crystal	case	functional	remark	quadrupole coupling C_Q of ⁶⁷Zn [MHz]
non-crystalline InGaZnO₄	Zn atom (bonded to 4 O; 3.42 Å from the defect) at interstitial H (charge +1; as a hydroxyl; nearest metals Zn at 2.3 Å, Ga at 2.5 Å, Zn at 2.6 Å, Ga at 2.7 Å and Zn at 3.4 Å)	HSE06 on r2SCAN geometries	such values missed their lab check; a learned potential made the glass	32.6